Computed values

At the r²SCAN level, Si-for-Al substitution at the Σ5 (210)[001] symmetric tilt grain boundary in RuAl of CsCl type (substituting for Al 3.6 Å from the boundary plane, one solute atom per 1.19 nm²) (remark: not checked against measurements) shows a segregation energy from a substitutional site in bulk RuAl (negative if bound) of 0.04 eV.